{"compound": "LuSBr", "space_group": "Pmmn, No. 59", "system": "neutral vacancy on the sulfur sublattice, 24 atoms per supercell", "method": "r2SCAN+rVV10", "theoretical largest gap near E_F [eV]": 2.258, "theoretical HOMO-LUMO energy gap ΔE_HL [eV]": 0.873}